First-principles data

When tin silicide (Sn7Si5) in #156 is calculated with PET-OMat-S (machine-learned potential) (remark: without LO-TO splitting), the highest phonon wavenumber at q = 0 (without LO–TO splitting) is 429 cm-1. We ran PET-MAD-S 1.6 (machine-learned potential) on barium cadmium bismuth fluoride (BaCdBiF) in #129 (uniaxially strained by -2% along [001]) (remark: without LO-TO splitting) and found that its highest phonon wavenumber at q = 0 (without LO–TO splitting) is 213 cm-1.